First-principles data

formula	symmetry	system	method	remark	principal ⁹¹Zr hyperfine value (smallest in size) [MHz]	principal ⁹¹Zr hyperfine value (middle in size) [MHz]	principal ⁹¹Zr hyperfine value (largest in size) [MHz]
HfZrO₄	Pc	F-for-O substitution adjacent to an O-site vacancy (F_O–V_O), polar orthorhombic phase, Hf and Zr in alternate (001) planes, charge 0, spin 1/2, on the O site with 2 Hf and 1 Zr at a mean 2.11 Å and the O site with 2 Hf and 2 Zr at a mean 2.19 Å, about C1 symmetry, nucleus: Zr with 6 O at 2.07 to 2.25 Å, with the most spin	hybrid DFT (HSE06)	hardly checked against measurements for such a metal; much of the isotropic part may be the PAW potential's error; the isotropic part is numerically unsure by about 3 MHz; the orbital term is left out, and may be large; the isotropic part lacks core polarization	10.0	33.7	41.4
monoclinic ZrO₂	P2₁/c	interstitial Zr (Zrᵢ), charge -1, spin 1/2, about C1 symmetry, nucleus: Zr with 7 O at 2.04 to 2.29 Å, 3.37 Å from the atom with the most spin	hybrid DFT (HSE06)	hardly checked against measurements for such a metal; much of the isotropic part may be the PAW potential's error; the isotropic part is numerically unsure by about 3 MHz; the orbital term is left out, and may be large; the isotropic part lacks core polarization	-9.91	-10.5	-11.4